With PBEsol+SOC, we obtain for LaCo3B2 (P6/mmm) a density of states within about 0.4 eV of the Fermi energy of 0.623 states/eV per atom.
With HSEsol, we obtain for TiV5Sb2 (P-4m2) a volume of 14.6 A^3/atom.
Calculations on LaGeAl3 (I4mm) with r2SCAN meta-GGA yield an electron-phonon resistivity at 300 K of 22.3 uOhm cm.
Calculations on Zn3AsBr3 (Pm) with WC yield a volume of 27.1 A^3/atom.
Calculations on MgRuGa (Pmmm) with HSE06 hybrid DFT (remark: without LO-TO splitting) yield a highest Γ-point phonon frequency of 313 cm^-1.
With r2SCAN meta-GGA, we obtain for InAu2Bi (Pmmn) an enthalpy of formation of -0.15 eV atom⁻¹.
With r2SCAN meta-GGA, we obtain for Ta2Pt (I4/mcm) a ρ0λ along c of 13.32 10⁻¹⁶ Ω m².
With r2SCAN meta-GGA, we obtain for ordered AlP0.25As0.75 (P-4m2) an electron band mass of 0.31 m₀.
With vdW-DF, we obtain for Mg2C3 (Pnnm) (biaxially strained by -1.2% in the (001) plane) a volume of 13.1 A^3/atom.
Calculations on TiNi2 (Cmcm) with r2SCAN meta-GGA yield a lattice constant a of 7.743 Å, a b-axis length of 4.459 Å, a c of 4.208 Å, a crystal density of 7.556 g/cm^3, an average nearest-neighbor distance ⟨dNN⟩ of 2.442 Å and a shortest bond length from Ni to its first coordination sphere of 2.442 Å.
Calculations on In4BiSb3 (P-43m) (under uniaxial strain of +2.4% in the [001] direction) with optB88-vdW yield a calculated VBM–CBM gap of 0.00 eV.
With GGA-PBEsol, we obtain for CaC2-III (C2/m) a wavenumber of the lowest-lying optical phonon at the Brillouin zone centre (negative if imaginary) of 92.72 cm^-1, a relative permittivity εr (electronic contribution, averaged over directions) of 4.088 and a n∞ (orientational average) of 2.022. In the lab, CaC2 (phase not stated) shows a refractive index of 1.75 (at 589 nm, tetragonal form).
With r2SCAN meta-GGA, we obtain for CaZn7S5Se3 (P3m1) an enthalpy of formation of -1.02 eV atom⁻¹.
With rVV10, we obtain for In3Te4 (R-3m) (biaxially strained by +1% in the (0001) plane) a lattice constant a of 4.429 Å, a c of 40.31 Å, a crystal density of 6.218 g/cm^3, an average nearest-neighbor distance ⟨dNN⟩ of 3.021 Å, a shortest bond length from Te to its first coordination sphere of 2.953 Å and a longest Te–neighbour distance in the first coordination sphere of 3.287 Å. When unstrained In3Te4 (hR7, R-3m) is measured, a = 4.27, c = 40.9 Å.
With TASK, we obtain for Al8P7As (R3m) a calculated VBM–CBM gap of 2.15 eV.
With MACE-MPA-0 (machine-learned potential), we obtain for TiVGe (I4/mmm) (under uniaxial strain of +1% in the [100] direction) a wavenumber of the lowest-lying optical phonon at the Brillouin zone centre (negative if imaginary) of 126.4 cm^-1.